Computed values

r²SCAN predicts that BaAu2In (R-3m) has a spectral reflectance R(λ) at 450 nm of 38 %, a spectral reflectance R(λ) at 550 nm of 51 %, a spectral reflectance R(λ) at 633 nm of 62 % and a spectral reflectance R(λ) at 650 nm of 63 %.
r²SCAN predicts that tetragonal BaNi2P4 has a spectral reflectance R(λ) at 450 nm of 37 %, a spectral reflectance R(λ) at 550 nm of 41 %, a spectral reflectance R(λ) at 633 nm of 41 % and a spectral reflectance R(λ) at 650 nm of 41 %.
r²SCAN predicts that As3Se5Y8 (R-3m, No. 166) has a spectral reflectance R(λ) at 450 nm of 20 %, a spectral reflectance R(λ) at 550 nm of 10 %, a spectral reflectance R(λ) at 633 nm of 12 % and a spectral reflectance R(λ) at 650 nm of 22 %.
r²SCAN predicts that Hf2ScTiZr4 (P4/mmm, No. 123) has a spectral reflectance R(λ) at 450 nm of 50 %, a spectral reflectance R(λ) at 550 nm of 53 %, a spectral reflectance R(λ) at 633 nm of 59 % and a spectral reflectance R(λ) at 650 nm of 60 %.
r²SCAN predicts that MgIrAl2 (Cmcm) has a spectral reflectance R(λ) at 450 nm of 46 %, a spectral reflectance R(λ) at 550 nm of 60 %, a spectral reflectance R(λ) at 633 nm of 65 % and a spectral reflectance R(λ) at 650 nm of 65 %.
r²SCAN gives La4Ag3Zn2 (P-3m1) a spectral reflectance R(λ) at 450 nm of 55 %, a spectral reflectance R(λ) at 550 nm of 64 %, a spectral reflectance R(λ) at 633 nm of 64 % and a spectral reflectance R(λ) at 650 nm of 64 %.
r²SCAN gives Hf3MgRh4 (R-3m, No. 166) a spectral reflectance R(λ) at 450 nm of 36 %, a spectral reflectance R(λ) at 550 nm of 34 %, a spectral reflectance R(λ) at 633 nm of 40 % and a spectral reflectance R(λ) at 650 nm of 41 %.
r2SCAN+rVV10 predicts that InSn3Te4 (P4/mmm) has a spectral reflectance R(λ) at 450 nm of 67 %, a spectral reflectance R(λ) at 550 nm of 69 %, a spectral reflectance R(λ) at 633 nm of 70 % and a spectral reflectance R(λ) at 650 nm of 70 %.
r²SCAN gives AlGa2Sn (R-3m, No. 166) a spectral reflectance R(λ) at 450 nm of 85 %, a spectral reflectance R(λ) at 550 nm of 85 %, a spectral reflectance R(λ) at 633 nm of 85 % and a spectral reflectance R(λ) at 650 nm of 86 %.
r²SCAN gives IrMgSrZn (R3m, No. 160) a spectral reflectance R(λ) at 450 nm of 59 %, a spectral reflectance R(λ) at 550 nm of 56 %, a spectral reflectance R(λ) at 633 nm of 54 % and a spectral reflectance R(λ) at 650 nm of 53 %.
r²SCAN gives Al3Cu2PdSc3 (P-62m, No. 189) a spectral reflectance R(λ) at 450 nm of 54 %, a spectral reflectance R(λ) at 550 nm of 55 %, a spectral reflectance R(λ) at 633 nm of 56 % and a spectral reflectance R(λ) at 650 nm of 56 %.
r²SCAN predicts that Al3Er2Ge4 (Cmce, No. 64) has a spectral reflectance R(λ) at 450 nm of 62 %, a spectral reflectance R(λ) at 550 nm of 63 %, a spectral reflectance R(λ) at 633 nm of 63 % and a spectral reflectance R(λ) at 650 nm of 63 %.
r²SCAN predicts that Co5NbTi4 (P4/mmm, No. 123) has a spectral reflectance R(λ) at 450 nm of 53 %, a spectral reflectance R(λ) at 550 nm of 49 %, a spectral reflectance R(λ) at 633 nm of 49 % and a spectral reflectance R(λ) at 650 nm of 49 %.
r²SCAN predicts that UPd5Al2 (I4/mmm) has a spectral reflectance R(λ) at 450 nm of 50 %, a spectral reflectance R(λ) at 550 nm of 47 %, a spectral reflectance R(λ) at 633 nm of 45 % and a spectral reflectance R(λ) at 650 nm of 46 %.
r2SCAN+rVV10 gives Sn4Bi2Sb (R-3m) a spectral reflectance R(λ) at 450 nm of 90 %, a spectral reflectance R(λ) at 550 nm of 90 %, a spectral reflectance R(λ) at 633 nm of 89 % and a spectral reflectance R(λ) at 650 nm of 89 %.
r²SCAN gives GeNi6Sb (P4/mmm, No. 123) a spectral reflectance R(λ) at 450 nm of 53 %, a spectral reflectance R(λ) at 550 nm of 63 %, a spectral reflectance R(λ) at 633 nm of 68 % and a spectral reflectance R(λ) at 650 nm of 69 %.